crystal; system; method; C_Q(⁶⁹Ga) [MHz]; asymmetry of the EFG tensor; spin density integrated over the atom's Voronoi cell [electrons]; site-projected net spin of s character (PAW sphere) [electrons]; net p-electron spin within the atom's projector augmented-wave sphere [electrons]
hexagonal GaN; Mn_Ga, charge +2, spin 1, about C3v symmetry, nucleus: Ga with 4 N at 1.92 to 2.05 Å, 3.21 Å from the atom with the most spin, mean of 9 alike; hybrid DFT (HSE06); 30.7; 0.08; 0.008; 0.003; 0.006